m-HfO2 (110) slab in vacuum (P21/c, 8 cation layers), 38 Å² surface cell, 1 NH3 added to each of the top and bottom faces / r²SCAN+rVV10 (remark: not checked against measurements) / ⟨q_Bader⟩ of cations in cation layer 1 (surface layer = 1, average of both faces) 2.58 e / ⟨q_Bader⟩ of cations in cation layer 2 (surface layer = 1, average of both faces) 2.64 e / ⟨q_Bader⟩ of cations in cation layer 3 (surface layer = 1, average of both faces) 2.65 e / ⟨q_Bader⟩ of cations in cation layer 4 (surface layer = 1, average of both faces) 2.65 e
a free-standing (101) film of 5 cation layers cut from tetragonal (P42/nmc) Hf0.5Zr0.5O2, indexed on a 3.6 × 3.6 × 5.2 Å cell, Hf and Zr in alternate planes, with 1 HF taken up on each face per 45 Å² cell / r²SCAN+rVV10 (remark: not checked against measurements; sensitive to the arrangement of H) / average cation Bader charge in cation layer 1 (counted from the surface with the higher vacuum level) 2.67 e / average cation Bader charge in cation layer 2 (counted from the surface with the higher vacuum level) 2.68 e / average cation Bader charge in cation layer 3 (counted from the surface with the higher vacuum level) 2.68 e / average cation Bader charge in cation layer 4 (counted from the surface with the higher vacuum level) 2.68 e / average cation Bader charge in cation layer 5 (counted from the surface with the higher vacuum level) 2.68 e
free-standing (101) slab of polar orthorhombic (Pca21) ZrO2 with 6 cation layers, polar c axis, 1 O²⁻ moved from the negative face to the positive face per 1×2 surface supercell of 74 Å² / r²SCAN+rVV10 (remark: not checked against measurements) / mean Bader charge of the cations in cation layer 1 from the face the polarization points toward 2.59 e / mean Bader charge of the cations in cation layer 2 from the face the polarization points toward 2.65 e / mean Bader charge of the cations in cation layer 3 from the face the polarization points toward 2.68 e / mean Bader charge of the cations in cation layer 4 from the face the polarization points toward 2.68 e / mean Bader charge of the cations in cation layer 5 from the face the polarization points toward 2.67 e / mean Bader charge of the cations in cation layer 6 from the face the polarization points toward 2.60 e